Simulation summary

low-density a-InGaZnO₄ model with ρ = 5.53 g·cm⁻³, Ga atom (bonded to 4 O; 3.84 Å from the defect) at interstitial H (charge -1; as a hydroxyl; nearest metals Ga at 2.4 Å, Zn at 2.5 Å, Zn at 2.5 Å, Zn at 2.9 Å and Ga at 3.1 Å) by DFT (r2SCAN) (remark: not checked against measurements; a learned potential made the glass; it may ionize in a larger cell; metals trap two of the electrons, and in HSE06 such forms are almost never as stable as charge +1; includes a lasting rearrangement of the glass; without the cell's charged background, about 0.2 eV higher per unit of positive charge; with the core hole its sign may differ) => initial-state Ga 1s binding-energy shift (relative to its element's mean in the defect-free film) -0.05 eV, initial-state Ga 1s binding-energy shift (relative to the same atom without the defect) 0.09 eV
m-zirconium(IV) oxide, As dopant on a Zr site, charge 0, spin 1/2, about C1 symmetry, nucleus: O with 1 As at 1.78 Å and 2 Zr at 2.18 to 2.25 Å, 1.78 Å from the atom with the most spin by hybrid DFT (HSE06) (remark: this charge is never the stable one) => isotropic ¹⁷O hyperfine coupling a -38.6 MHz, axial ¹⁷O hyperfine coupling b (A∥ = a + 2b) -15.7 MHz, quadrupole coupling eQVzz/h of ¹⁷O -7.26 MHz, field-gradient asymmetry η 0.25, net spin on the atom (in its Voronoi cell) 0.089 electrons, net s spin on the atom (in its PAW sphere) 0.005 electrons
zincblende boron monophosphide [F4̄3m], Mo dopant on a B site, q = -1, without phonon-carrier scattering by HSE06 (partly with r²SCAN force constants) + T-matrix and Boltzmann transport (remark: the same calculation in r2SCAN missed its lab check on dopants that give free carriers; from a small supercell, whose images affect the defect strongly) => threshold defect concentration (lowering the lattice thermal conductivity at 300 K by 10%) 1e+18 cm⁻³, threshold defect concentration (lowering the lattice thermal conductivity at 300 K by 50%) 2.3e+19 cm⁻³
B2H6 adsorbed on Ru(0001), with a quarter layer of O in hcp hollows (2×2), coverage 0.99 per nm², intact by r²SCAN+rVV10 (remark: at best metastable, as a reacted form is lower in r2SCAN+rVV10) => shortest bond from adsorbate B to surface Ru 2.60 Å, shortest bond from adsorbate H to surface Ru 1.77 Å, largest change in B-H bond length on adsorption 0.076 Å